| Compound | Symmetry | System | Functional | Static ε_r |
|---|---|---|---|---|
| monoclinic BeZn4Se2Te3 | Cm, monoclinic | at a pressure of 3 GPa | r²SCAN | 9.4 |